Within r²SCAN, CaCuAl (No. 62) is found to have a ρλ along the worst axis of 29.2 ×10⁻¹⁶ Ω m².

BaV2As2 (No. 139) was studied in r²SCAN, where its ρλ along the worst axis equals 63.6 ×10⁻¹⁶ Ω m².

Within r2SCAN+rVV10, LaIn2Sb (No. 123) is found to have a ρλ along the worst axis of 12.5 ×10⁻¹⁶ Ω m².

Within r²SCAN, hexagonal FeGe (No. 191) is found to have a ρλ along the worst axis of 31.6 ×10⁻¹⁶ Ω m².

Ca2Ag3Al2 (C2/m) was studied in r²SCAN, where its ρλ along the worst axis equals 41.9 ×10⁻¹⁶ Ω m².

Within r²SCAN, Ti8ZnBi2 (No. 12) is found to have a ρλ along the worst axis of 68.0 ×10⁻¹⁶ Ω m².

Within r2SCAN+rVV10, AgIn4SbSe8 (No. 160) is found to have a ρλ along the worst axis of 308 ×10⁻¹⁶ Ω m².

Within r²SCAN, Zr3Rh2Si4 (C2/m) is found to have a ρλ along the worst axis of 38.9 ×10⁻¹⁶ Ω m².

Mg16Al12S (R3m) was studied in r²SCAN, where its ρλ along the worst axis equals 30.5 ×10⁻¹⁶ Ω m².

Within r²SCAN, SmCoGe2 (No. 63) is found to have a ρλ along the worst axis of 39.7 ×10⁻¹⁶ Ω m².

HfTa2Fe9 (No. 166) was studied in r²SCAN, where its ρλ along the worst axis equals 28.4 ×10⁻¹⁶ Ω m² and its degree of transport spin polarisation equals -8 %.

Within r²SCAN, CoNi3Ge2 (No. 2) is found to have a ρλ along the worst axis of 33.0 ×10⁻¹⁶ Ω m².

Ni8In2As (No. 123) was studied in r²SCAN, where its ρλ along the worst axis equals 19.9 ×10⁻¹⁶ Ω m² and its degree of transport spin polarisation equals 25 %.

Within r²SCAN, Au5Al (Cmmm) is found to have a ρλ along the worst axis of 13.0 ×10⁻¹⁶ Ω m².

Within r²SCAN, LaNi2Ga3 (No. 63) is found to have a ρλ along the worst axis of 21.7 ×10⁻¹⁶ Ω m².

Sc5Cr2C7 (No. 65) was studied in r²SCAN, where its ρλ along the worst axis equals 108 ×10⁻¹⁶ Ω m².